Calculated properties

MgZrPd2 in P4/mmm, neutral Pd-on-Mg antisite, 32-atom cell by r²SCAN -> density of states within about 0.4 eV of the Fermi level 0.645 states/eV per atom